Calculations on Sr2AlNbO6 (space group P4/mmm) (-2% uniaxial strain along [001]) with HSE12 yield a calculated energy gap of 2.24 eV. With B1WC, we obtain for Al3Sc2In2N7 (space group I4/mmm) (+1.5% biaxial strain in the (001) plane) a calculated energy gap of 1.79 eV. Calculations on RhIn2 (space group I4/mcm) with LDA (VWN)+SOC yield a calculated energy gap of 0.00 eV. Calculations on BaAuZn (space group Cmcm) with DFT-PBEsol yield a calculated energy gap of 0.00 eV.